{"formula": "a-InGaZnO4 at a low density of 4.75 g/cm³", "case": "O atom (bonded to 2 In, 1 Ga and 1 Zn; 3.92 Å from the defect) at interstitial H (charge +1; as a hydroxyl; nearest metals Ga at 2.5 Å, Ga at 2.5 Å, Zn at 2.6 Å, In at 2.9 Å and In at 3.2 Å)", "xc": "DFT (r2SCAN)", "remark": "such values missed their lab check; a learned potential made the glass; the structure isn't a minimum in HSE06", "quadrupole coupling C_Q of ¹⁷O [MHz]": -2.58, "field-gradient asymmetry η": 0.35}